DFT results

| Formula | Symmetry | expt. | Theory | Result |
|---|---|---|---|---|
| cubic Li$_2$Hg$_3$ | I2$_1$3, cubic | - | r²SCAN | heat of formation -0.17 eV atom⁻¹ |
| La2CuGaO6 | C2/m | - | r²SCAN | heat of formation -2.58 eV atom⁻¹ |
| B2O3 | I-42d | B2O3 (amorphous, vitreous): density = 1.844 g/cm³ (298 K); B2O3 (phase not stated): cohesive energy = 6.18 eV per atom | r²SCAN | calculated density 0.44 g cm⁻³; E$_{compound}$ − E$_{competing}$ phases 36 meV per atom; atomization energy per atom 6.69 eV atom⁻¹ |
| orthorhombic GdCrIr$_4$ | Cmmm, orthorhombic | - | r²SCAN | cell volume per atom 17.0 Å3/atom |
| trigonal HgMnTeO$_6$ | P312, trigonal | - | r2SCAN+U | cell volume per atom 12.3 Å3/atom |
| LiY4RhSi4 | P21/m | - | r²SCAN | net magnetization 0.12 Bohr magnetons per atom |
| cubic MnNiIrAl | F$\bar{4}$3m, cubic | - | r²SCAN | calculated density 10.57 g cm⁻³; atomization energy per atom 5.30 eV atom⁻¹; D(E$_F$) 0.233 per eV per atom |
| Li5Ni3Cu12 | R3m | - | r²SCAN | heat of formation 0.03 eV atom⁻¹ |